According to r²SCAN, Y2AsBi (P4/mmm, No. 123) (on the lattice of Y2AsSb) has a DOS within ~0.2 eV of EF of 0.084 states/eV per atom.